Simulation summary

Q: What does PBEsol give for Al diffusion along the Mo(110)/Ta-terminated WC-type TaN(0001) coincidence interface (15:14 lattice match, 0.4° rotation, strains of 1.4% and -0.7% in TaN) (remark: the same calculation in r2SCAN missed its lab check; an idealized interface)?
A: The energy change on segregation from the lowest-energy site in bulk Mo (negative if energetically favourable) is -0.14 eV.

Q: What does PBEsol give for the Mg-doped Σ13 (510)[001] symmetric tilt grain boundary of bcc Mo (segregant areal density 1.32 nm^-2) (remark: the same calculation in r2SCAN missed its lab check)?
A: The energy change on moving the solute from its most stable bulk Mo site to the most stable segregation site (negative if bound) is -0.77 eV.

Task: estimate the r2SCAN result for H diffusion along the coincidence interface of Mo(110) with N-terminated TiN(111) (matched at 14:13 surface cells, rotated by 0.8°, TiN strained by 0.2% and -2.7%) (remark: this method missed its lab check; an idealized interface).
Answer: energy change on segregation from the lowest-energy site in bulk Mo (negative if energetically favourable) -0.75 eV